Simulation summary

Within HSE06 + spin-orbit coupling, conduction electrons in In2Si2O7 [C2/m] is found to have a maximum S²σ/τ at room temperature of 2.6 ×10¹⁰ W/(m K² s), a maximum S²σ/τ at 600 K of 7.1 ×10¹⁰ W/(m K² s) and a maximum S²σ/τ at 900 K of 13 ×10¹⁰ W/(m K² s).
Within HSE06 + spin-orbit coupling, valence-band holes in SrGeF6 [Fm-3m] (remark: The holes are so heavy that they may hop rather than move in bands, which the calculation assumes) is found to have a maximum S²σ/τ at room temperature of 20 ×10¹⁰ W/(m K² s), a maximum S²σ/τ at 600 K of 20 ×10¹⁰ W/(m K² s) and a maximum S²σ/τ at 900 K of 17 ×10¹⁰ W/(m K² s).
Electrons in Ga4SnSb2Se [I-42m] was studied in r2SCAN + spin-orbit coupling (remark: The undoped crystal's own electrons and holes change the coefficient by 10 μV/K or more up to 10¹⁸ per cm³ at 600 K and up to 10¹⁹ at 900 K, and the second set's often at heavier doping and lower temperature too. Those values hang on the gap, and on giving electrons and holes the same relaxation time. r2SCAN usually makes a gap too narrow. HSE06 gives these bands a gap of 0.59 eV), where its (PF/τ)_max (300 K, abs(S) ≥ 100 μV/K) equals 3.6 ×10¹⁰ W/(m K² s), its (PF/τ)_max (600 K, abs(S) ≥ 100 μV/K) equals 13 ×10¹⁰ W/(m K² s) and its (PF/τ)_max (900 K, abs(S) ≥ 100 μV/K) equals 33 ×10¹⁰ W/(m K² s).
Valence-band holes in Sr4BiAsO [I4mm] was studied in HSE06 + spin-orbit coupling, where its maximum S²σ/τ at room temperature equals 5.5 ×10¹⁰ W/(m K² s), its maximum S²σ/τ at 600 K equals 10 ×10¹⁰ W/(m K² s) and its maximum S²σ/τ at 900 K equals 16 ×10¹⁰ W/(m K² s).
Conduction electrons in Sr2La2MgTi3O12 [P1] was studied in HSE06 + spin-orbit coupling, where its maximum S²σ/τ at room temperature equals 7.7 ×10¹⁰ W/(m K² s), its maximum S²σ/τ at 600 K equals 15 ×10¹⁰ W/(m K² s) and its maximum S²σ/τ at 900 K equals 21 ×10¹⁰ W/(m K² s).
Within r2SCAN + spin-orbit coupling, holes in triclinic WO3 [P-1] is found to have a maximum S²σ/τ at room temperature of 20 ×10¹⁰ W/(m K² s), a maximum S²σ/τ at 600 K of 48 ×10¹⁰ W/(m K² s) and a maximum S²σ/τ at 900 K of 63 ×10¹⁰ W/(m K² s).
Valence-band holes in Na2ZnSiO4 [Pc] was studied in r2SCAN + spin-orbit coupling (remark: The holes are so heavy that they may hop rather than move in bands, which the calculation assumes), where its maximum S²σ/τ at room temperature equals 13 ×10¹⁰ W/(m K² s), its maximum S²σ/τ at 600 K equals 17 ×10¹⁰ W/(m K² s) and its maximum S²σ/τ at 900 K equals 16 ×10¹⁰ W/(m K² s).
Within r2SCAN + spin-orbit coupling, conduction electrons in Y-Pd-Bi compound YPd2Bi [Fm-3m] (remark: The undoped crystal's own electrons and holes change the coefficient by 10 μV/K or more up to 10²¹ per cm³ at 300 K, up to 10²¹ at 600 K and up to 10²¹ at 900 K, and the second set's often at heavier doping and lower temperature too. Those values, of which some even have their sign reversed, hang on the overlap, and on giving electrons and holes the same relaxation time. HSE06 gives these bands no gap) is found to have a maximum S²σ/τ at room temperature of 1.8 ×10¹⁰ W/(m K² s), a maximum S²σ/τ at 600 K of 3.8 ×10¹⁰ W/(m K² s) and a maximum S²σ/τ at 900 K of 5.7 ×10¹⁰ W/(m K² s).
Conduction electrons in Au3SbS3 [R3c] was studied in r2SCAN + spin-orbit coupling, where its maximum S²σ/τ at room temperature equals 13 ×10¹⁰ W/(m K² s), its maximum S²σ/τ at 600 K equals 29 ×10¹⁰ W/(m K² s) and its maximum S²σ/τ at 900 K equals 40 ×10¹⁰ W/(m K² s).
Within HSE06 + spin-orbit coupling, holes in half-Heusler HfPdSn [F-43m] is found to have a maximum S²σ/τ at room temperature of 15 ×10¹⁰ W/(m K² s), a maximum S²σ/τ at 600 K of 38 ×10¹⁰ W/(m K² s) and a maximum S²σ/τ at 900 K of 64 ×10¹⁰ W/(m K² s).
Within r2SCAN + spin-orbit coupling, electrons in MoCr2Si6 [C222] (remark: The undoped crystal's own electrons and holes change the coefficient by 10 μV/K or more up to 10¹⁹ per cm³ at 600 K and up to 10²⁰ at 900 K, and the second set's often at heavier doping and lower temperature too. Those values, of which some even have their sign reversed, hang on the gap, and on giving electrons and holes the same relaxation time. HSE06 gives these bands a gap of 1.10 eV) is found to have a maximum S²σ/τ at room temperature of 10 ×10¹⁰ W/(m K² s), a maximum S²σ/τ at 600 K of 27 ×10¹⁰ W/(m K² s) and a maximum S²σ/τ at 900 K of 43 ×10¹⁰ W/(m K² s).
Within r2SCAN + spin-orbit coupling, holes in KBiO2 [C2/c] is found to have a (PF/τ)_max (300 K, abs(S) ≥ 100 μV/K) of 8.7 ×10¹⁰ W/(m K² s).
Within r2SCAN + spin-orbit coupling, valence-band holes in calcium lutetium oxide CaLu2O4 [Pnma] is found to have a maximum S²σ/τ at room temperature of 5.9 ×10¹⁰ W/(m K² s), a maximum S²σ/τ at 600 K of 11 ×10¹⁰ W/(m K² s) and a maximum S²σ/τ at 900 K of 15 ×10¹⁰ W/(m K² s).
Valence-band holes in Bi2Cu2O2TeS [P4mm] was studied in r2SCAN + spin-orbit coupling (remark: The undoped crystal's own electrons and holes change the coefficient by 10 μV/K or more up to 10²⁰ per cm³ at 300 K, up to 10²⁰ at 600 K and up to 10²¹ at 900 K, and the second set's often at heavier doping and lower temperature too. Those values hang on the gap, and on giving electrons and holes the same relaxation time. r2SCAN usually makes a gap too narrow. HSE06 gives these bands a gap of 0.27 eV), where its maximum S²σ/τ at room temperature equals 35 ×10¹⁰ W/(m K² s), its maximum S²σ/τ at 600 K equals 53 ×10¹⁰ W/(m K² s) and its maximum S²σ/τ at 900 K equals 54 ×10¹⁰ W/(m K² s).
Electrons in ScTaO4 [C2/c] was studied in r2SCAN + spin-orbit coupling, where its (PF/τ)_max (300 K, abs(S) ≥ 100 μV/K) equals 13 ×10¹⁰ W/(m K² s).
Within HSE06 + spin-orbit coupling, conduction electrons in CuGa2AsSe2 [I-4m2] is found to have a maximum S²σ/τ at room temperature of 1.2 ×10¹⁰ W/(m K² s), a maximum S²σ/τ at 600 K of 4.3 ×10¹⁰ W/(m K² s) and a maximum S²σ/τ at 900 K of 15 ×10¹⁰ W/(m K² s).